Computed values

Crystal; Space group; Method; Formation energy per atom [eV per atom]
lanthanum yttriate; P3m1, no. 156; DFT-PBEsol; -3.60